First-principles data

With r2SCAN, we obtain for Sr8Mn3N8 in C2/m, No. 12 a maximum local magnetic moment of 3.16 μ_B, a volume magnetization μ0M of 0.03 T, an absolute value of the spin polarization at EF of 90 % and an energy of the lowest non-ferromagnetic order relative to the ferromagnetic state of -13 meV per magnetic atom.